compound & space group & method & remark & net spin moment [μB/atom] \\
\hline
PbNb2O6 & Amm2 & r2SCAN+rVV10 & - & 0.00 \\
BaGe2As2 & P42mc & HSE06 & - & 0.00 \\
ScTe & R-3m & r2SCAN+rVV10 & - & 0.00 \\
MnDyB₄ & Pbam & r²SCAN & 4f moments left out & 0.00 \\
LaPrTe2 & R-3m & r2SCAN+rVV10 & 4f moments left out & 0.00 \\
Sn₆Ge₇Te₁₀S₃ & R3 & r2SCAN+rVV10 & - & 0.00 \\
MoBi₂Te₂ & R3̄m & r2SCAN+rVV10 & - & 0.00 \\
ZrSc₃N₄ & R3̄m & r²SCAN & - & 0.00 \\